According to DFT-r2SCAN, a Te-on-Al substitution in rock-salt aluminum nitride (sublattice concentration 1/27) has an a-axis length of 4.092 Å, a doped-site bond distance d$_{avg}$, averaged over the 6 nearest neighbours of 2.229 Å and a change in average atomic volume of 4.101 %. According to DFT-r2SCAN, a (110) slab of Al$_{5}$Ni (space group P4/mmm) (3.9 Å thick) has a surface formation energy of 1.34 J/m². According to optB88-vdW, a neutral Sr-site vacancy (next to 4 Rh and 4 Si) in Rh$_{2}$Sr$_{2}$GeSi (space group P4mm) (periodic cell with 24 atoms) has an electronic DOS in a window of about ±0.4 eV centered on the Fermi energy of 0.544 states/eV per atom. According to DFT-r2SCAN, a Re-on-Ta substitution in wolframite indium tantalate (space group P2/c) (sublattice concentration 1/4) (remark: doubtful) has a substitutional energy of 5.87 eV. At the r2SCAN+rVV10 level, a Fe-on-Co substitution in PtCoSr$_{3}$O$_{6}$ (space group R$\bar{3}$c) (sublattice concentration 1/4) (remark: doubtful: the run may have ended in a false, metastable or unconverged electronic or spin state) shows a calculated largest energy gap near the Fermi level of 0.898 eV and a calculated HOMO-LUMO gap of 0.000 eV. According to DFT-HSE06, an I-on-Cl substitution (site 1 of 2) in SnCdNa$_{2}$Cl$_{6}$ (space group R3) (sublattice concentration 1/24) has an a-axis length of 7.045 Å, a unit cell dimension c of 18.96 Å, a doped-site bond distance d$_{avg}$, averaged over the 4 nearest neighbours of 3.060 Å and a change in average atomic volume of 1.752 %. According to DFT-r2SCAN, Mg$_{3}$BeS$_{4}$ (space group I$\bar{4}$2m) has a harmonic average of the effective mass of holes over crystal directions of 0.677 m_0. At the DFT-r2SCAN level, PtTi$_{5}$ (space group P2/m) shows an electronic DOS in a window of about ±0.4 eV centered on the Fermi energy of 1.225 states/eV per atom, a G$_{VRH}$ of 44.37 GPa, a Young's modulus E in the Hill approximation of 120.4 GPa, a Poisson's ratio (Hill) of 0.356, a speed of sound (longitudinal, polycrystalline) of 5.209 km/s and an isotropic aggregate V$_{S}$ of 2.460 km/s. According to DFT-r2SCAN, a neutral Sb antisite on the Ga site (site 3 of 7) in AlGa$_{7}$As$_{7}$Sb (space group R3m) (periodic cell with 48 atoms) (remark: doubtful) has a net spin magnetic moment per cell of 0.148 Bohr magnetons and a highest spin magnetic moment among all atomic sites of 0.021 Bohr magnetons. At the DFT-PBEsol level, a (001) film of Mg2Sc2Zr (about 11 Å thick (on the ordered crystal's own axes), with Hg for the outermost Mg) shows an electronic DOS in a window of about ±0.2 eV centered on the Fermi energy of 1.242 states/eV per atom. At the WC level, a (11$\bar{2}$0) slab of WC-type ruthenium monoboride (8.5 Å thick) (remark: doubtful: it includes the strain energy of another functional's geometry) shows a surface formation energy of 3.35 J/m². At the HSE06+D3 level, a nanosheet of indium monosulfide (InS) (space group R$\bar{3}$m) (2L) shows a cleaving energy of 0.20 J/m². According to OFR2, a (100) slab of Sn$_{2}$ZnPdSr (space group P4/nmm) (4.5 Å thick) has an electronic DOS in a window of about ±0.2 eV centered on the Fermi energy of 0.587 states/eV per atom. At the HISS level, a (11$\bar{2}$0) slab of NaKTeBr$_{6}$ (space group P312) (11.0 Å thick) shows an electron affinity (EA) of 4.98 eV. At the HSE12 level, a (100) slab of Hg$_{2}$SeTe (space group Pmn2$_{1}$) (9.0 Å thick) shows an IP of 5.74 eV. According to MACE-MPA-0 (machine-learned potential), a Ca-on-Mg substitution in Rh$_{6}$WMg (space group P4/mmm) (sublattice concentration 1/4) has a substitutional energy of 0.95 eV.